Crystal	Space group	System	Functional	Remark	Result	observed
BiAs2Sb3Se4Te5	-	2D sheet	GGA-PBE	doubtful	electron affinity (EA) 4.25 eV	-
TiPdSi2	Pmn21	(100) face, 7.8 Å thick film	PW91	-	density of electronic states g(E) within roughly 0.2 eV on either side of the Fermi level 0.530 states/eV per atom	-
LiMnNbO4	P4322	V_Mn× defect, cell size N_atoms = 28	r²SCAN	doubtful	calculated largest gap near EF 1.054 eV	-
Ba2TiSnO6	Fm-3m	-	SevenNet-l3i5 (machine-learned potential)	-	average volume per atom 13.9 Å^3/atom	-
RuNi2Cu2	C2/m	-	SevenNet-l3i5 (machine-learned potential)	-	bulk modulus 198 GPa	-
FeNi2	I4/mmm	(100) face, 3.8 Å thick film	r²SCAN	-	magnetic moment per atom 1.57 μ_B/atom	-
PdNiBi2	P-3m1	(11-20) surface, 6.3 Å film	GGA-PBEsol	-	density of electronic states g(E) within roughly 0.2 eV on either side of the Fermi level 0.824 states/eV per atom	-
HfVO4	Pc	-	WC	-	calculated Eg 0.00 eV	-
ordered Sn0.25Si1.25Ge0.5C	P3m1	V_Ge× defect (3-fold site), 48-atom simulation cell, with respect to the elemental phases	GGA-PBE	doubtful	energy of formation -1.78 eV	-
ordered Sn0.5Ge0.5Se2	P2/m	2D sheet, 2-layer	LDA	doubtful	work function φ 6.00 eV	-
B2 IrAl	Pm-3m	(110) face, 12.7 Å thick film	GGA-PBEsol	-	mean nearest-neighbor separation 2.538 angstrom; slab thickness between the outermost nuclei 10.83 angstrom; minimum atomic pair distance r_min 2.482 angstrom	-
PtSn2	-	(111)-oriented film, ~11 Å thick, outermost Sn replaced by Ag	GGA-PBEsol	-	density of electronic states g(E) within roughly 0.2 eV on either side of the Fermi level 0.385 states/eV per atom	-
rutile VO2	P42/mnm	-	GGA-PBE	-	density of electronic states g(E) within roughly 0.2 eV on either side of the Fermi level 0.514 states/eV per atom; spin polarization near EF 98.01 %; largest atomic spin magnetic moment 1.034 μ_B	-
BiSbSeTe2	P21/m	2D sheet, 3-layer	PBE+D3(BJ)	-	valence band maximum below the vacuum level 4.90 eV	-
Zr3Cu2Zn	Fd-3m	Cu_Zr× defect, cell size N_atoms = 24	revTPSS	-	density of electronic states g(E) within roughly 0.4 eV on either side of the Fermi level 0.966 states/eV per atom	-
Pt2NiAgAl4	Amm2	-	GGA-PBEsol	-	density of electronic states g(E) within roughly 0.4 eV on either side of the Fermi level 0.296 states/eV per atom	-
ordered W0.25Mo0.75SSe	P3m1	P_Se defect (site 4 of 4), with 8.33% phosphorus	PBE+D3(BJ)	-	lattice parameter a 3.213 angstrom; cell length c 24.56 angstrom; mean distance between the dopant and its 3 nearest neighbours 2.414 angstrom; ΔV/V (per-atom volumes) -1.013 %	-
Ti2VN3	I4/mmm	-	PET-OMat-S (machine-learned potential)	-	C44 118.4 GPa; isotropic Poisson ratio (VRH) 0.255; isotropic aggregate VP 9.107 km/s; shear sound speed (polycrystalline) 5.221 km/s; Debye characteristic temperature from elastic data 819.4 K	-
WMo2C3	P-6m2	(11-20) face, 4.3 Å thick film	r2SCAN+SOC	doubtful: it includes the strain energy of another functional's geometry	surface energy σ 3.82 J m⁻²	-
α-TiO	C2/m	(010) surface, 8.2 Å film	MACE-MPA-0 (machine-learned potential)	-	surface energy σ 0.98 J m⁻²	-
Ta2NbSb	Ama2	-	MACE-MPA-0 (machine-learned potential)	-	bulk modulus 241 GPa	-
ThSiS	I4/mmm	As_Si defect, substitution level 1/10	GGA-PBEsol	-	energy of substitution -0.80 eV	-
K2RbCl3	I4/mmm	-	GGA-PBEsol	-	average volume per atom 32.1 Å^3/atom	-
rock-salt InAs	Fm-3m	(001) surface, 14.4 Å film	PBE+D3(BJ)	-	work function φ 4.59 eV	InAs (F-43m): work function = 4.55 eV (300 K, photoelectric emission)